DFT results

MnNi3Ga (C2/c), (100) surface / r2SCAN / surface energy 1.75 J/m2